Simulation summary

PET-OMat-S (machine-learned potential) predicts that neutral phosphorus on the nitrogen site (P_N) (next to 3 Al and 1 Ga) in Al6GaN3P4 [R3m, rhombohedral] (42-atom host supercell, chemical potentials taken from the elemental phases) has a formation energy of -0.22 eV.
PET-OMat-S (machine-learned potential) predicts that neutral magnesium on the zirconium site (Mg_Zr) in AgPdZrMg [F-43m, cubic] (32-atom host supercell, chemical potentials taken from the elemental phases) has a formation energy of -0.08 eV.
vdW-DF2 predicts that a neutral cadmium self-interstitial (Cd_i) in SnCdK2 [Cmcm, orthorhombic] (32-atom host supercell, chemical potentials taken from the elemental phases) (remark: doubtful: it includes the strain energy of another functional's geometry) has a formation energy of 0.94 eV.
DFT-HSE06 predicts that neutral mercury on the sulfur site (Hg_S) (next to 1 Cd and 3 Hg) in Hg2CdS3 [Cm, monoclinic] (30-atom host supercell, chemical potentials taken from the elemental phases) (remark: doubtful: it includes the strain energy of another functional's geometry) has a formation energy of 3.29 eV.
DFT-PBEsol gives the neutral arsenic vacancy (V_As) (site 1 of 6) in Al2In5PAs6 [Imm2, orthorhombic] (28-atom host supercell, chemical potentials taken from the elemental phases) a formation energy of 3.38 eV.
PET-OMat-S (machine-learned potential) gives the neutral hafnium vacancy (V_Hf) (next to 8 Cu, 4 Ga and 2 Hf) in GaCu3Hf2 [Fmmm, orthorhombic] (36-atom host supercell, chemical potentials taken from the elemental phases) a formation energy of 2.07 eV.
AM05 gives a neutral In vacancy (site 4 of 4) in In4P3As [P3m1] (32-atom cell, from the pure elements) (remark: doubtful: it includes the strain energy of another functional's geometry) a formation energy of 3.93 eV.
BEEF-vdW gives the neutral rhodium vacancy (V_Rh) in Al12RhRu [Amm2, orthorhombic] (56-atom host supercell, chemical potentials taken from the elemental phases) (remark: doubtful: it includes the strain energy of another functional's geometry) a formation energy of 3.37 eV.
DFT-PBEsol gives a neutral H interstitial in CaTaPd6 [P4/mmm] (32-atom cell, from the pure elements) (remark: doubtful) a formation energy of -0.40 eV.
TM gives the neutral nitrogen vacancy (V_N) (4-fold site) in WYN3 [Cmcm, orthorhombic] (30-atom host supercell, chemical potentials taken from the elemental phases) (remark: doubtful: it includes the strain energy of another functional's geometry) a formation energy of 3.20 eV.
r2SCAN+D3(BJ) predicts that the neutral gold vacancy (V_Au) in AuMgSb [I-4m2, tetragonal] (in-plane strain: -2% biaxial, plane: (001), cell size: 24 atoms, μ_i = μ_i(pure element)) (remark: doubtful: it includes the strain energy of another functional's geometry) has a formation energy of 0.68 eV.
DFT-r2SCAN gives neutral aluminum on the copper site (Al_Cu) (next to 4 Al, 6 Cu and 2 Ti) in AlCu2Ti [P2/m, monoclinic] (36-atom host supercell, chemical potentials taken from the elemental phases) a formation energy of -0.58 eV.
rVV10 gives the neutral thallium vacancy (V_Tl) in InTlNa2S4 [P2/m, monoclinic] (32-atom host supercell, chemical potentials taken from the elemental phases) (remark: doubtful: it includes the strain energy of another functional's geometry) a formation energy of 3.70 eV.
rev-vdW-DF2 predicts that the neutral arsenic vacancy (V_As) in AuK2AsS4 [P2_1/m, monoclinic] (32-atom host supercell, chemical potentials taken from the elemental phases) (remark: doubtful: it includes the strain energy of another functional's geometry) has a formation energy of 1.67 eV.
SCAN+rVV10 predicts that a neutral Zr vacancy in MgZrRhIn [F-43m] (32-atom cell, from the pure elements) (remark: doubtful: it includes the strain energy of another functional's geometry) has a formation energy of 0.28 eV.
DFT-r2SCAN gives the neutral indium vacancy (V_In) (site 5 of 5) in GaIn5P5Sb [Pmm2, orthorhombic] (24-atom host supercell, chemical potentials taken from the elemental phases) a formation energy of 4.53 eV.
PET-OMAD-S (machine-learned potential) gives neutral zinc on the rhodium site (Zn_Rh) in Zn5Cu2Rh [C2/m, monoclinic] (32-atom host supercell, chemical potentials taken from the elemental phases) a formation energy of 1.44 eV.
SOGGA11 gives a neutral hafnium self-interstitial (Hf_i) in HfTe [P-6m2, hexagonal] (Te-rich limit, 36-atom supercell) (remark: doubtful: it includes the strain energy of another functional's geometry) a formation energy of 7.95 eV.
WC gives the neutral tin vacancy (V_Sn) in SnTl2MgTe4 [I-42m, tetragonal] (32-atom host supercell, chemical potentials taken from the elemental phases) (remark: doubtful: it includes the strain energy of another functional's geometry) a formation energy of 2.25 eV.
DFT-HSE06 predicts that the neutral tantalum vacancy (Vac_Ta) (site 1 of 2) in MoVTa4C4 [P-1, triclinic] (30-atom host supercell, chemical potentials taken from the elemental phases) (remark: doubtful: it includes the strain energy of another functional's geometry) has a formation energy of 3.87 eV.
PET-OMat-S (machine-learned potential) predicts that a neutral phosphorus self-interstitial (P_i) in NbCsP2O8 [C2/m, monoclinic] (36-atom host supercell, chemical potentials taken from the elemental phases) has a formation energy of 2.35 eV.
r2SCAN+D3(BJ) predicts that the neutral bromine vacancy (V_Br) in ZrBr2I2 [P-1, triclinic] (30-atom host supercell, chemical potentials taken from the elemental phases) has a formation energy of 2.88 eV.
BEEF-vdW predicts that a neutral Si vacancy (site 2 of 2) in SnSi2Ge3 [P63mc] (36-atom cell, from the pure elements) (remark: doubtful: it includes the strain energy of another functional's geometry) has a formation energy of -0.09 eV.
r2SCAN+SOC gives the neutral antimony vacancy (V_Sb) in Zr2Sb [I4/mmm, tetragonal] (Zr-rich limit, 30-atom supercell) (remark: doubtful: it includes the strain energy of another functional's geometry) a formation energy of 2.44 eV.
r2SCAN+rVV10 predicts that a neutral Cu interstitial in Pb4SSe3 [Pmm2] (32-atom cell, from the pure elements) has a formation energy of 1.35 eV.
DFT-HSE06 gives a neutral Ag-on-Au antisite (site 1 of 2) in Ba8Au5Ag [I-4] (28-atom cell, from the pure elements) (remark: doubtful: it includes the strain energy of another functional's geometry) a formation energy of 1.03 eV.
MACE-MPA-0 (machine-learned potential) predicts that the neutral nitrogen vacancy (V_N) (next to 4 Hf and 2 Sc) in Hf5Sc3N8 [R-3m, rhombohedral] (32-atom host supercell, chemical potentials taken from the elemental phases) has a formation energy of 3.95 eV.
DFT-HSE06 gives the neutral aluminum vacancy (V_Al) (site 2 of 2) in Al3Pt12Nb [P4/mmm, tetragonal] (32-atom host supercell, chemical potentials taken from the elemental phases) (remark: doubtful: it includes the strain energy of another functional's geometry) a formation energy of 4.06 eV.
DFT-r2SCAN predicts that a neutral Au vacancy in VAu [P4/nmm] (32-atom cell, V-rich) has a formation energy of 1.39 eV.
DFT-PBEsol gives a neutral zinc self-interstitial (Zn_i) in Zn6SSe2Te3 [Cm, monoclinic] (24-atom host supercell, chemical potentials taken from the elemental phases) a formation energy of 2.01 eV.
DFT-PBEsol gives the neutral tellurium vacancy (V_Te) in a sheet of TeSe2 (Se-rich limit, 36-atom supercell) (remark: doubtful) a formation energy of 3.30 eV.
DFT-HSE06 gives a neutral interstitial hydrogen atom (H_i) in Nb5Ge2Sb [I4/mcm, tetragonal] (32-atom host supercell, chemical potentials taken from the elemental phases) (remark: doubtful: it includes the strain energy of another functional's geometry) a formation energy of -0.45 eV.